| crystal | symmetry | system | functional | result | experiment |
|---|---|---|---|---|---|
| RhLaP | I4$_1$md | - | HSEsol+SOC | computed energy gap 0.00 eV | band gap = 0 eV (a metal, no gap) |
| Mo$_2$Ti$_3$Si$_3$ | Amm2 | substitutional Sn impurity at the Si site (Sn$_{Si}$) (site 4 of 4), dopant: Sn, 8.33% | HISS | DOS within ~0.4 eV of E$_F$ 0.382 states/eV per atom | - |